Simulation summary

Task: estimate the DFT-PBEsol result for Na2ScInCl6 (R3) (+2.25% uniaxial strain along [1-100]) (remark: doubtful).
Answer: hole effective mass (harmonic mean over directions) 8.088 m_e

Q: What does DFT-r2SCAN give for Cd3ZnHg2O6 (C2/c) (remark: doubtful)?
A: The hole effective mass (harmonic mean over directions) is 1.045 m_e.

Q: What does v2-sregTM give for ZnAs2Te (R3m) (+0.5% biaxial strain in the (0001) plane)?
A: The hole effective mass (harmonic mean over directions) is 0.255 m_e.

Q: What does DFT-PBEsol give for B-Ta2O5?
A: The hole effective mass (harmonic mean over directions) is 3.911 m_e.

Task: estimate the GLLB-SC result for Ga5Al3Se5S3 (P3m1) (at 4.5 GPa).
Answer: hole effective mass (harmonic mean over directions) 0.461 m_e

Task: estimate the rVV10 result for Pb4Sb6S13 (P1) (at 1 GPa).
Answer: hole effective mass (harmonic mean over directions) 1.289 m_e

Task: estimate the r2SCAN+D3(BJ) result for C9H4Cl3IO (P-1) (remark: doubtful).
Answer: hole effective mass (harmonic mean over directions) 2.463 m_e

Q: What does DFT-r2SCAN give for P3Cl14Br (I4/m) (-3% uniaxial strain along [110], other dimensions held) (remark: doubtful)?
A: The hole effective mass (harmonic mean over directions) is 4.465 m_e.

Q: What does r2SCAN+D3(BJ) give for C12H4F4Cl2Se2 (P-1) (remark: doubtful)?
A: The hole effective mass (harmonic mean over directions) is 1.034 m_e.

Task: estimate the DFT-r2SCAN result for Y2LuScS6 (C2/m).
Answer: hole effective mass (harmonic mean over directions) 0.652 m_e

Task: estimate the mBEEF result for CO2 (P42/mnm) (at 1 GPa) (remark: doubtful).
Answer: hole effective mass (harmonic mean over directions) 2.676 m_e

Task: estimate the DFT-PBEsol result for CdZn5S6 (R3) (+3% uniaxial strain along [11-20]).
Answer: hole effective mass (harmonic mean over directions) 0.419 m_e, strain energy per atom 4.552 meV/atom and uniaxial stress (+ tensile, − compressive) 2.552 GPa

Task: estimate the SG4 result for Pb2Zn2SSe3 (R3m).
Answer: hole effective mass (harmonic mean over directions) 0.525 m_e

Q: What does rev-vdW-DF2 give for TiSnPtS6 (R3) (+2% biaxial strain in the (0001) plane) (remark: doubtful: the gap is so narrow that the bands may be inverted)?
A: The hole effective mass (harmonic mean over directions) is 0.959 m_e.

Task: estimate the GLLB-SC result for CH3Br (Cmc21) (remark: doubtful).
Answer: hole effective mass (harmonic mean over directions) 3.228 m_e

Task: estimate the DFT-PBEsol result for BeZn3SSe3 (Cm).
Answer: hole effective mass (harmonic mean over directions) 0.305 m_e

Q: What does HSE06+D3(BJ) give for C16H16N2S4 (P-1) (remark: doubtful)?
A: The hole effective mass (harmonic mean over directions) is 4.788 m_e.

Q: What does DFT-r2SCAN give for Ag2Cr2O7 (C2/m) (remark: doubtful)?
A: The hole effective mass (harmonic mean over directions) is 1.429 m_e.

Task: estimate the DFT-r2SCAN result for B6NP4As (P3m1).
Answer: hole effective mass (harmonic mean over directions) 0.334 m_e

Task: estimate the SCAN result for LuNbO4 (I41/amd).
Answer: hole effective mass (harmonic mean over directions) 1.462 m_e

Task: estimate the DFT-r2SCAN result for TlSbF4 (C2) (remark: doubtful: two programs disagree under PBEsol).
Answer: hole effective mass (harmonic mean over directions) 1.774 m_e, Voigt-Reuss-Hill Poisson ratio ν_VRH 0.330, transverse wave speed c_T in a polycrystalline solid 1.116 km s⁻¹ and Debye temperature from elastic constants 139.3 K

Task: estimate the TASK result for HgPb2ZnSeTe3 (Pmm2) (remark: doubtful).
Answer: hole effective mass (harmonic mean over directions) 0.593 m_e

Q: What does r2SCAN+D3(BJ) give for C4H6O2 (Fdd2) (remark: doubtful)?
A: The hole effective mass (harmonic mean over directions) is 4.709 m_e.

Task: estimate the optB88-vdW result for KAlSiO4 (I-4) (-1% biaxial strain in the (001) plane).
Answer: hole effective mass (harmonic mean over directions) 2.371 m_e

Task: estimate the DFT-PBEsol result for LiZnBN2 (I-4m2).
Answer: hole effective mass (harmonic mean over directions) 0.851 m_e, Hill shear modulus 27.09 GPa, aggregate Young's modulus Y (VRH) 74.46 GPa, single-crystal elastic constant C11 134.2 GPa and single-crystal elastic constant C12 53.88 GPa

Q: What does DFT-r2SCAN give for CsHgGaF6 (P312) (remark: doubtful: two programs disagree under PBEsol)?
A: The hole effective mass (harmonic mean over directions) is 8.914 m_e.

Task: estimate the DFT-PBEsol result for Cd2Mg8Se3STe6 (Pm).
Answer: hole effective mass (harmonic mean over directions) 0.339 m_e

Q: What does SOGGA11 give for C6H6Br2As2O (P-1) (remark: doubtful)?
A: The hole effective mass (harmonic mean over directions) is 3.197 m_e.

Task: estimate the DFT (LDA) result for C6H13ClN2 (Cmc21) (at 3 GPa).
Answer: hole effective mass (harmonic mean over directions) 4.654 m_e

Task: estimate the r2SCAN+D3(BJ) result for C6F6 (P21/c).
Answer: hole effective mass (harmonic mean over directions) 3.926 m_e

Task: estimate the DFT-PBEsol result for LuSiO (R-3m).
Answer: hole effective mass (harmonic mean over directions) 0.544 m_e

Q: What does TM give for Ca3BeN2O (P4/mmm)?
A: The hole effective mass (harmonic mean over directions) is 0.738 m_e.